Formula, System, Functional, Remark, Result
reaction Ir(EtCp)(CO)2* → Ir(EtCp)(CO)* + CO* on Ir(111) precovered with 1.9 (EtCp) per nm², in-plane cell area 1.61 nm², r²SCAN+rVV10//rev-vdW-DF2, the same calculation in rev-vdW-DF2 missed its lab check on clean surfaces' barriers, energy of the transition state relative to the gas-phase reactant -3.19 eV
dissociation of adsorbed SiCl2F2 into SiCl2F* and F* on the Ru/Si-terminated (110) surface of CsCl-type RuSi at a F precoverage of 12.3 nm⁻², in-plane cell area 0.97 nm², r²SCAN+rVV10//rev-vdW-DF2, "the same calculation in rev-vdW-DF2 missed its lab check on clean surfaces' barriers; the layer has a lower arrangement that the search missed; the surface itself rearranges; counts from the reactant's rearranged layer; may include a further rebuilding of the surface; only an estimate, as no saddle converged", "energy of the transition state relative to the gas-phase reactant 1.63 eV; energy of the transition state less that on the clean surface, both relative to the gas 1.10 eV"
reaction Rh(EtCp)(cod)* → Rh(cyclo[C(CHCH3)CHCHCHCH])(cod)* + H* on Rh(111) precovered with 10.2 H per nm², "1.57 nm² cell, cod: 1,5-cyclooctadiene", rev-vdW-DF2, this method missed its lab check on clean surfaces' barriers; any barrier to entering the layer is left out, energy of the transition state relative to the gas-phase reactant -1.00 eV
the reaction MoI4* → MoI3* + I* on Mo(110) precovered with 10.7 O per nm², 1.12 nm² cell, rev-vdW-DF2, "this method missed its lab check on clean surfaces' barriers; the layer has a lower arrangement that the search missed; the saddle has no imaginary mode on a rigid slab; the layer rearranges into a higher form than its reference, and a lower one may exist", energy of the transition state relative to the gas-phase reactant -2.60 eV